Compound, System, Method, Remark, Chemical shift of the O K absorption edge onset vs. the same atom with the defect absent [eV], Shift of the intensity-weighted mean energy of the O K-edge absorption vs. the same atom with the defect absent [eV]
amorphous In-Zn oxide (In:Zn = 5:1), "O atom (neighbours In at 2.10 Å (which has 5 O), In at 2.12 Å (5 O), In at 2.30 Å (6 O), In at 2.31 Å (5 O); 2.43 Å from the defect) at an O vacancy (charge 0; the missing O was bonded to 4 In; nearest metals In at 1.9 Å, In at 2.3 Å, In at 2.5 Å, In at 2.7 Å and Zn at 3.1 Å)", LAK with a full core hole on r²SCAN geometries, such values missed their lab check; a learned potential made the glass; it may ionize in a larger cell, -0.27, -0.36
amorphous gallium zinc oxide with an atomic Ga:Zn ratio of 5:1, "O atom (neighbours Ga at 1.85 Å (which has 4 O), Ga at 1.96 Å (4 O), Zn at 2.01 Å (4 O), Ga at 2.25 Å (5 O); 3.12 Å from the defect) at an O vacancy (charge +2; the missing O was bonded to 1 Ga and 2 Zn; nearest metals Ga at 2.3 Å, Zn at 2.9 Å, Ga at 2.9 Å, Zn at 2.9 Å and Ga at 3.3 Å)", r²SCAN with a full core hole, such values missed their lab check; a learned potential made the glass, -0.03, 0.17
amorphous gallium zinc oxide with an atomic Ga:Zn ratio of 1:2, "O atom (neighbours Zn at 1.95 Å (which has 3 O), Zn at 1.96 Å (4 O), Zn at 1.98 Å (5 O), Zn at 1.99 Å (4 O); 2.65 Å from the defect) at an O vacancy (charge 0; the missing O was bonded to 1 Ga and 3 Zn; nearest metals Zn at 1.4 Å, Ga at 1.7 Å, Zn at 1.9 Å, Zn at 2.4 Å and Zn at 3.4 Å)", r²SCAN with half a core hole, such values missed their lab check; a learned potential made the glass, -0.28, -0.14
amorphous indium gallium oxide with an atomic In:Ga ratio of 1:5, "O atom (neighbours Ga at 1.84 Å (which has 4 O), Ga at 1.89 Å (4 O), In at 2.20 Å (5 O); 2.44 Å from the defect) at an O vacancy (charge +2; the missing O was bonded to 3 Ga; nearest metals Ga at 2.1 Å, Ga at 2.6 Å, Ga at 2.7 Å, Ga at 3.1 Å and Ga at 3.4 Å)", r²SCAN with a full core hole, such values missed their lab check; a learned potential made the glass; includes a lasting rearrangement of the glass, 0.43, -0.42
amorphous In-Ga-Zn oxide (In:Ga:Zn = 3:2:1), "O atom (neighbours Ga at 1.81 Å (which has 4 O), Zn at 1.98 Å (5 O), In at 2.09 Å (5 O); 2.96 Å from the defect) at an O vacancy (charge +2; the missing O was bonded to 3 In and 1 Ga; nearest metals Ga at 2.1 Å, In at 2.3 Å, In at 2.4 Å, In at 2.8 Å and Zn at 2.9 Å)", LAK with a full core hole on r²SCAN geometries, such values missed their lab check; a learned potential made the glass; includes a lasting rearrangement of the glass, -0.28, 0.41
amorphous In-Ga-Zn-O (In:Ga:Zn = 2:1:3), "O atom (of a hydroxyl; neighbours Zn at 1.98 Å (which has 4 O), In at 2.17 Å (6 O), Zn at 2.19 Å (5 O); H at 1.013 Å; 1.01 Å from the defect) at interstitial H (charge +1; as a hydroxyl; nearest metals Zn at 2.4 Å, Zn at 2.5 Å, In at 2.5 Å, Ga at 2.7 Å and In at 2.7 Å)", r²SCAN with half a core hole, such values missed their lab check; a learned potential made the glass; includes a lasting rearrangement of the glass, 2.35, 1.84
a-InGaZnO4 (cooling rate 3 K/ps), "O atom (neighbours Zn at 2.13 Å (which has 4 O), In at 2.16 Å (5 O), In at 2.16 Å (4 O), In at 2.28 Å (5 O); 2.83 Å from the defect) at an O vacancy (charge +2; the missing O was bonded to 3 In; nearest metals In at 2.2 Å, In at 2.3 Å, In at 2.4 Å, Zn at 2.8 Å and Ga at 3.4 Å)", LAK with a full core hole on r²SCAN geometries, such values missed their lab check; a learned potential made the glass; includes a lasting rearrangement of the glass, -0.16, -0.17
amorphous In-Ga-Zn oxide (In:Ga:Zn = 1:3:2), "O atom (neighbours Zn at 1.89 Å (which has 3 O), Zn at 1.96 Å (4 O), Zn at 2.00 Å (4 O), Zn at 2.10 Å (4 O); 2.46 Å from the defect) at an O vacancy (charge +2; the missing O was bonded to 1 In, 1 Ga and 2 Zn; nearest metals Ga at 1.9 Å, Zn at 2.3 Å, Zn at 2.3 Å, In at 2.8 Å and Zn at 3.4 Å)", r²SCAN with half a core hole, such values missed their lab check; a learned potential made the glass, -0.10, -0.48
amorphous In-Ga-Zn-O (In:Ga:Zn = 1:3:6), "O atom (neighbours Ga at 1.89 Å (which has 4 O), Zn at 2.00 Å (4 O), In at 2.15 Å (5 O), Zn at 2.16 Å (3 O); 2.4 Å from the defect) at an O vacancy (charge 0; the missing O was bonded to 1 Ga and 3 Zn; nearest metals Zn at 1.5 Å, Ga at 2.2 Å, Zn at 2.4 Å, Zn at 2.6 Å and Ga at 3.1 Å)", r²SCAN with half a core hole, such values missed their lab check; a learned potential made the glass; it may ionize in a larger cell, -0.69, -0.53
amorphous gallium zinc oxide with an atomic Ga:Zn ratio of 1:1, "O atom (neighbours Ga at 1.87 Å (which has 4 O), Ga at 1.93 Å (3 O), Zn at 2.10 Å (4 O); 2.94 Å from the defect) at an O vacancy (charge 0; the missing O was bonded to 2 Ga and 1 Zn; nearest metals Ga at 1.2 Å, Ga at 1.6 Å, Zn at 2.1 Å, Zn at 2.8 Å and Ga at 3.2 Å)", r²SCAN with a full core hole, such values missed their lab check; a learned potential made the glass, -0.47, 0.14
amorphous indium gallium oxide with an atomic In:Ga ratio of 1:2, "O atom (of a hydroxyl; neighbours Ga at 1.97 Å (which has 4 O), In at 2.21 Å (6 O), In at 2.42 Å (6 O); H at 0.995 Å; 1.0 Å from the defect) at interstitial H (charge +1; as a hydroxyl; nearest metals Ga at 2.3 Å, In at 2.6 Å, In at 2.6 Å, Ga at 2.7 Å and Ga at 2.7 Å)", r²SCAN with half a core hole, such values missed their lab check; a learned potential made the glass, 1.85, 1.44
amorphous In-Ga-Zn oxide (In:Ga:Zn = 1:4:1), "O atom (neighbours Ga at 1.85 Å (which has 4 O), Ga at 1.95 Å (5 O), In at 2.10 Å (5 O); 2.66 Å from the defect) at an O vacancy (charge 0; the missing O was bonded to 3 In and 1 Ga; nearest metals Ga at 1.6 Å, In at 1.8 Å, In at 2.6 Å, In at 2.7 Å and Ga at 3.2 Å)", r²SCAN with a full core hole, such values missed their lab check; a learned potential made the glass, -0.14, 0.00
amorphous In-Ga-Zn-O (In:Ga:Zn = 2:3:1), "O atom (neighbours Ga at 1.91 Å (which has 4 O), Ga at 2.12 Å (4 O), In at 2.15 Å (5 O), In at 2.57 Å (6 O); 2.4 Å from the defect) at an O vacancy (charge 0; the missing O was bonded to 2 In and 2 Ga; nearest metals In at 1.9 Å, Ga at 1.9 Å, Ga at 2.4 Å, In at 2.4 Å and In at 3.6 Å)", r²SCAN with half a core hole, such values missed their lab check; a learned potential made the glass, -0.32, -0.52
amorphous indium zinc oxide with an atomic In:Zn ratio of 1:2, "O atom (of a hydroxyl; neighbours Zn at 2.03 Å (which has 5 O), Zn at 2.05 Å (4 O), In at 2.26 Å (6 O); H at 0.969 Å; 0.97 Å from the defect) at interstitial H (charge +1; as a hydroxyl; nearest metals Zn at 2.4 Å, Zn at 2.4 Å, Zn at 2.5 Å, Zn at 2.6 Å and In at 2.8 Å)", r²SCAN with half a core hole, such values missed their lab check; a learned potential made the glass, 1.86, 1.24
amorphous In-Ga oxide (In:Ga = 2:1), "O atom (of a hydroxyl; neighbours In at 2.23 Å (which has 6 O), In at 2.26 Å (5 O); H at 0.971 Å; 0.97 Å from the defect) at interstitial H (charge +1; as a hydroxyl; nearest metals In at 2.6 Å, In at 2.6 Å, In at 2.8 Å, Ga at 2.8 Å and Ga at 3.0 Å)", LAK with a full core hole on r²SCAN geometries, such values missed their lab check; a learned potential made the glass, 2.13, 0.56
amorphous Ga2O3, "O atom (neighbours Ga at 1.88 Å (which has 4 O), Ga at 1.90 Å (4 O), Ga at 1.94 Å (4 O); 2.56 Å from the defect) at an O vacancy (charge 0; the missing O was bonded to 3 Ga; nearest metals Ga at 1.4 Å, Ga at 1.8 Å, Ga at 2.2 Å, Ga at 2.8 Å and Ga at 3.0 Å)", LAK with a full core hole on r²SCAN geometries, such values missed their lab check; a learned potential made the glass, -0.23, -0.14
amorphous In-Ga-Zn oxide (In:Ga:Zn = 4:1:1), "O atom (neighbours Ga at 1.89 Å (which has 4 O), Ga at 1.89 Å (4 O), In at 2.27 Å (5 O), In at 2.28 Å (6 O); 2.49 Å from the defect) at an O vacancy (charge +2; the missing O was bonded to 3 In and 1 Ga; nearest metals Ga at 2.3 Å, In at 2.6 Å, In at 2.6 Å, In at 2.6 Å and Zn at 2.7 Å)", LAK with a full core hole on r²SCAN geometries, such values missed their lab check; a learned potential made the glass, -0.43, -0.21
amorphous indium zinc oxide with an atomic In:Zn ratio of 1:1, "O atom (of a hydroxyl; neighbours In at 2.19 Å (which has 5 O), In at 2.27 Å (6 O), In at 2.29 Å (6 O); H at 0.987 Å; 0.99 Å from the defect) at interstitial H (charge +1; as a hydroxyl; nearest metals In at 2.6 Å, In at 2.7 Å, In at 2.8 Å, Zn at 3.0 Å and In at 3.1 Å)", r²SCAN with half a core hole, such values missed their lab check; a learned potential made the glass, 2.12, 1.76
amorphous In-Ga-Zn-O (In:Ga:Zn = 3:1:1), "O atom (neighbours Zn at 1.99 Å (which has 4 O), In at 2.15 Å (5 O), In at 2.15 Å (5 O), In at 2.17 Å (6 O); 2.56 Å from the defect) at an O vacancy (charge 0; the missing O was bonded to 4 In; nearest metals In at 1.8 Å, In at 2.1 Å, In at 2.4 Å, In at 2.6 Å and In at 3.8 Å)", r²SCAN with a full core hole, such values missed their lab check; a learned potential made the glass, -0.55, -0.15